Computed values

BaNb7O9 (P4/mmm), (001) surface by PET-MAD, on structures that it relaxed and DFT didn't (remark: on the BaO side of (001), with the saddle 0.84 eV below the gas) => activation energy for dissociative chemisorption of H2O(g) (ML potential energies and geometries) 0.00 eV
FeNiSi (Pnma), (210) surface by PET-MAD, on structures that it relaxed and DFT didn't (remark: on (210), O next to Fe, H to Fe and Ni) => activation energy for dissociative chemisorption of H2O(g) (ML potential energies and geometries) 0.40 eV, energy barrier for H2O(ads) dissociation from a machine learning force field (MLFF), with structures optimised by the same model 0.98 eV, H2O dissociation TS energy from a machine-learning potential on structures it optimized 0.40 eV
Gd2Hf2O7 (Fd-3m), (110)-oriented surface by PET-MAD, on structures that it relaxed and DFT didn't (remark: on (110), with the saddle 1.04 eV below the gas) => activation energy for dissociative chemisorption of H2O(g) (ML potential energies and geometries) 0.00 eV
Nb3Co4B7 (Cmcm), (113)-oriented surface by PET-MAD, on structures that it relaxed and DFT didn't (remark: on (113), with the saddle 0.47 eV below the gas) => activation energy for dissociative chemisorption of H2O(g) (ML potential energies and geometries) 0.00 eV
V3Mo3Ge2 (R32), (10-11) surface by PET-MAD, on structures that it relaxed and DFT didn't (remark: on (10−11), with the saddle 0.48 eV below the gas) => activation energy for dissociative chemisorption of H2O(g) (ML potential energies and geometries) 0.00 eV
ordered W0.5Mo0.5Si2 (P4/mmm), (110)-oriented surface by PET-MAD, on structures that it relaxed and DFT didn't (remark: on (110), with the saddle 0.06 eV below the gas) => activation energy for dissociative chemisorption of H2O(g) (ML potential energies and geometries) 0.00 eV
Zr4PtGa (I422), (211)-oriented surface by PET-MAD, on structures that it relaxed and DFT didn't (remark: on the ZrPt side of (211), with the saddle 1.16 eV below the gas) => activation energy for dissociative chemisorption of H2O(g) (ML potential energies and geometries) 0.00 eV
Chevrel Mo3Se4, (10-11)-oriented surface by PET-MAD, on structures that it relaxed and DFT didn't (remark: on (10−11), O next to Mo, H to Se) => activation energy for dissociative chemisorption of H2O(g) (ML potential energies and geometries) 0.29 eV, energy barrier for H2O(ads) dissociation from a machine learning force field (MLFF), with structures optimised by the same model 1.13 eV, H2O dissociation TS energy from a machine-learning potential on structures it optimized 0.29 eV, H2O dissociation final-state energy E_FS (adjacent fragments, ML potential energies and geometries) 0.24 eV